crystal	space group	method	remark	result
Na₄Ag₃Br₈	#12	HSE06	-	sizes of the largest moments within atomic spheres (Ag) 0.11 μB
C₂₄H₃₀Ho₂O₁₈P₆	#2	r2SCAN+rVV10	4f levels left out	energy above hull 85 meV/atom; density 2.30 g/cm³
La₂Rh₃PdIn₂	#156	r2SCAN	-	colour CIELAB (L*) 78; colour CIELAB (a*) -2; colour CIELAB (b*) 1; colour CIELAB (C*) 3
Ca₂HfS₄	#55	r2SCAN+SOC	-	valence spin splitting 0.00 meV; valence spin splitting coefficient α 0.00 eV Å; conduction spin splitting 0.00 meV; conduction spin splitting coefficient α 0.00 eV Å
CaMo₆Te₈	#148	r2SCAN+rVV10	-	quadrupole coupling size (Mo) 1.81 MHz; highest NQR line (Mo) 0.520 MHz
Mo4Cr	I4/m	r2SCAN	-	net magnetic moment 0.00 μB/atom
Nb₂Se₉	#2	r2SCAN+rVV10	-	bulk over shear modulus 1.81; longitudinal sound speed 2.68 km/s; transverse sound speed 1.51 km/s; mean sound speed 1.68 km/s; Debye temperature 169 K; minimum lattice thermal conductivity 0.36 W/(m K)
HfZrAuN	#63	r2SCAN	-	volume 15.8 Å³/atom
HfNi₂Cu	#59	r2SCAN	-	interband ε2 (3 eV) 16; interband ε2 (5 eV) 12
SrZnHf₂N₄	#63	r2SCAN	-	mean Bader charge (Sr) 1.49 e; mean Bader charge (Zn) 0.95 e; mean Bader charge (Hf) 2.39 e; mean Bader charge (N) -1.81 e
Zr6Co5Ru	Cmmm	r2SCAN	-	elastic constant (C44) 64.9 GPa; elastic constant (C55) 64.9 GPa; elastic constant (C66) 73.8 GPa
CsOs(PO4)2	P-3	r2SCAN	-	electrons per atom (filled shells, Cs 5p) 6.0; band centre from the valence band top (filled shells, Cs 5p) -6.20 eV; electrons per atom (filled shells, Os 5d) 5.3; band centre from the valence band top (filled shells, Os 5d) -4.61 eV; electrons per atom (filled shells, P 3p) 1.1; band centre from the valence band top (filled shells, P 3p) -6.03 eV
RbAlF4	I4/mcm	r2SCAN	-	calculated band gap 8.06 eV
La₂PtCu₃Ge₄	#115	r2SCAN	-	resistivity times mean free path along worst axis 25.7 ×10⁻¹⁶ Ω m²
Pt₂SnSe₃	#164	r2SCAN	-	interband ε2 (3 eV) 14; interband ε2 (5 eV) 7.3
Sc₃AsTe₂	#15	r2SCAN	-	mean Bader charge (Sc) 1.57 e; mean Bader charge (As) -1.93 e; mean Bader charge (Te) -1.39 e
K₃La₃CeS₈	#166	r2SCAN+rVV10	-	energy above hull 39 meV/atom; cohesive energy 5.11 eV/atom; density 3.42 g/cm³
Na₂CePrSe₄	#10	r2SCAN+rVV10	-	electron mass (along b) 0.64 m_e; electron mass (at 15° from the normal to the bc plane) 0.72 m_e; electron mass (at 15° from c) 0.76 m_e
Ca₈IrPd₂	#12	r2SCAN	-	formation energy -0.35 eV/atom
Rb3VO(CO3)(O2)2	Cm	r2SCAN	-	electron density of states mass 8.8 m_e; effective density of conduction states at 300 K 6.5e+20 per cm³; distance to the next conduction band 0.25 eV; hole mass 33 m_e; hole density of states mass 19 m_e; effective density of valence states at 300 K 2.1e+21 per cm³
CuZnF₄	#15	r2SCAN shifted to the HSE06 gap	-	onset of direct absorption at 1 per μm 5.42 eV; calculated onset above band gap 0.13 eV; onset of direct absorption at 10 per μm 5.85 eV; direct absorption at 589 nm 0.00 per μm; efficiency of an ideal solar cell 0.5 μm thick by direct absorption 0.0 %
Sr2CdRuO6	C2/m	r2SCAN	-	net magnetic moment 0.20 μB/atom
SrAgGaSn2	I-4m2	r2SCAN	-	field gradient Vzz (Ga) -5.71 ×10²¹ V/m²; field gradient's asymmetry (Ga) 0.00; quadrupole coupling size (Ga) 23.6 MHz; highest NQR line (Ga) 11.8 MHz; field gradient Vzz (Sn) -11.7 ×10²¹ V/m²; field gradient's asymmetry (Sn) 0.08
Ba₂Au₆SnSi	#166	r2SCAN	-	plasma frequency 4.20 eV; rms Fermi velocity 7.02 ×10⁵ m/s; resistivity times mean free path 20.5 ×10⁻¹⁶ Ω m²; lowest plasma frequency 4.00 eV; highest plasma frequency 4.30 eV; resistivity times mean free path along best axis 20.0 ×10⁻¹⁶ Ω m²